HSE06 run on (112̄0)-oriented AgAl₂Au₂Ca surface in P3̄m1, d_slab = 11.1 Å finished: work function = 4.22 eV
BLYP run on CaMnP₂Rh in I4̄m2, neutral interstitial oxygen (Oᵢ), supercell of 25 atoms finished: density of states within about 0.4 eV of the Fermi level = 0.456 states/eV per atom
r²SCAN+rVV10 run on Bi₃InO₆ in R3̄, zinc-for-indium substitution (Zn_{In}) (site 2 of 2), 1 out of 4 finished: net spin moment of the cell = 0.981 μB, largest spin moment on one atom = 0.074 μB
r²SCAN run on CdTe in Pnma, (001) surface, 11.5 Å film finished: electron affinity = 3.96 eV; vs experiment: CdTe (cubic, F-43m): electron affinity = 4.28 eV
GAM run on (100)-oriented CdO₆SnW surface in P4₂nm, d_slab = 9.7 Å finished: calculated smallest direct gap = 2.393 eV
PBEsol run on InAlPSb in P3m1 finished: lowest optical phonon at the zone centre (negative if imaginary) = 46.46 cm⁻¹
rVV10 run on Ti2Co3NiAl10 in Amm2 (remark: doubtful: it includes the strain energy of another functional's geometry) finished: energy of formation = -0.50 eV/atom
PBEsol run on CNi₆Zn₂ in P4/mmm, neutral interstitial oxygen (Oᵢ), 36-atom supercell, referenced to the pure elements finished: defect formation energy = 0.57 eV
HISS+SOC run on RhTeBr in C2/m, sheet, 2 layers finished: electron affinity = 4.18 eV
rev-vdW-DF2 run on (101̄1)-oriented S₃Sr₄ surface in R3̄m, d_slab = 10.9 Å finished: work function = 3.47 eV
HSE12 run on (110)-oriented Co₄In₅Ni surface in P4/mmm, d_slab = 4.4 Å finished: work function = 4.22 eV
vdW-DF3-opt1 run on NiAgCu5 in I4mm finished: density of states within about 0.4 eV of the Fermi level = 0.540 states/eV per atom
PBEsol run on P₂Pt₂SrY in P3̄m1 finished: density of states within about 0.4 eV of the Fermi level = 0.348 states/eV per atom
r²SCAN run on Fe4CoGa2 in R-3m (remark: doubtful) finished: shear modulus (Hill average) = 64.82 GPa, Young's modulus (Hill average) = 169.7 GPa, elastic constant C11 = 273.9 GPa, elastic constant C12 = 109.1 GPa, elastic constant C13 = 61.85 GPa, elastic constant C33 = 321.1 GPa
r²SCAN+rVV10 run on Cr₃Ge in Pm3̄n finished: density of states within about 0.4 eV of the Fermi level = 0.709 states/eV per atom
r²SCAN+D3(BJ) run on Ba₂O₃Zn in C2/c, yttrium-for-barium substitution (Y_{Ba}) (site 1 of 2), 1 out of 8 finished: net spin moment of the cell = 0.938 μB, largest spin moment on one atom = 0.045 μB